Calculated properties

r²SCAN gives a thin film exposing the (10-10) face of AuV6 (film thickness ~10 Å, {541}-oriented with respect to the parent cubic axes, Nb in place of the outermost V) a mean density of states in a window of roughly ±0.2 eV centred on EF of 1.025 states/eV per atom.

TASK gives W3Nb4(0001) [R-3m] (thickness t = 13.0 Å) a mean density of states in a window of roughly ±0.2 eV centred on EF of 0.722 states/eV per atom.

GGA-PBEsol gives In3Pt2Y2(110) [C2/m] (thickness t = 11.9 Å) a mean density of states in a window of roughly ±0.2 eV centred on EF of 0.684 states/eV per atom.

optB88-vdW gives the (11-20) surface of Ta2CN [P-6m2] (7.4 Å film) a mean density of states in a window of roughly ±0.2 eV centred on EF of 0.573 states/eV per atom.